Simulation summary

formula, symmetry, functional, remark, E_form [eV/atom]
Y4MgCaO8, Amm2, vdW-DF-cx, doubtful: it includes the strain energy of another functional's geometry, -3.48
Zn2PdBaSi, I4mm, r2SCAN meta-GGA, -, -0.44
SnMgSeO6, P312, r2SCAN meta-GGA, -, -1.49
Sn2Al3RhLa3, P-62m, DFT-LDA, -, -0.73
Al2S2Te, C2/m, PET-MAD-S 1.6+D3(BJ) (machine-learned potential), -, -0.98
Cu2AlBa, R3m, SevenNet-l3i5 (machine-learned potential), -, -0.18
BiVTi2, P4/mmm, PET-OMat-S (machine-learned potential), -, -0.02
InMg3N, Pm-3m, HSE06 hybrid DFT, -, -0.35
SnAl2MgO6, R3, SevenNet-l3i5 (machine-learned potential), -, -2.51
Y2Ga2Al3As7, R3m, PET-MAD-S 1.6 (machine-learned potential), -, -0.66
Sn2Si2Ge3C, Cmm2, HSE06 hybrid DFT, doubtful: it includes the strain energy of another functional's geometry, 0.36
SnInPd, F-43m, DFT (PBEsol), -, -0.45
ordered Ba0.25Sr0.5Ca0.25Se, P2/m, r²SCAN+D3(BJ)-ATM, -, -2.36
ZrNa2RbKTe4, P2, DFT (PBEsol), -, -0.90
Pt3Ta2, I4/mmm, AM05, -, -0.62
CaSr2, R-3m, AM05, -, 0.02
Sc3O, P6_322, DFT-LDA, doubtful: it includes the strain energy of another functional's geometry, -1.65
Sr2SnO2SeS, Cm, SevenNet-l3i5 (machine-learned potential), -, -1.87
InCuPdHf, F-43m, r²SCAN-L, -, -0.42
MgZnSe2, R3m, r²SCAN+rVV10, doubtful: it includes the strain energy of another functional's geometry, -1.12
Ag3Si, C2/m, HSE06 hybrid DFT, -, 0.22
Al4CuPtY2, Amm2, optB86b-vdW, doubtful: it includes the strain energy of another functional's geometry, -0.75
Hf2RhZn, Fm-3m, BLYP, doubtful: it includes the strain energy of another functional's geometry, -0.44
PbGeO4, P-42_1m, r²SCAN+rVV10, -, -1.39
ordered InAs0.6Sb0.4, Imm2, DFT (PBEsol), -, -0.13
RbAsCl3F, P1, DFT (PBEsol), -, -1.49
MnGa2S3O, P1, r2SCAN meta-GGA, -, -1.17
Zn4Se2STe, Cm, r2SCAN meta-GGA, -, -0.77
Nb6C3N, R3, DFT (PBEsol), -, -0.76
ordered In0.5Ga0.5Sb, R3m, r2SCAN meta-GGA, -, -0.22
MoTiGe, P4/nmm, mBEEF, -, -0.19
AlGaMgSeS2Te, P1, vdW-DF3-opt2, -, -0.92